First-principles data

Crystal, Symmetry, Case, Functional, Remark, Result
A15 Mo3Al, Pm-3n, "+2.25% biaxial strain in the (111) plane, other dimensions held", MGGAC, "doubtful: the average over energy may be far from the value at the Fermi level itself, and can even change the other way", DOS within ~0.2 eV of EF 0.495 states/eV per atom
FeZnPb2O6, "R3, No. 146", +3% [0001] uniaxial strain, r²SCAN, -, DOS within ~0.2 eV of EF 0.165 states/eV per atom; DOS spin polarization near EF 14.45 %; highest spin moment of any atom 2.357 μB; uniaxial stress (tension positive) -1.071 GPa
BaEr2MnO5, "Immm, No. 71", -, HSE, -, DOS within ~0.2 eV of EF 0.121 states/eV per atom; DOS spin polarization near EF 35.64 %; highest spin moment of any atom 3.742 μB
hexagonal niobium diboride, -, -, SG4, -, DOS within ~0.2 eV of EF 0.339 states/eV per atom; average vF 8.294 10⁵ m/s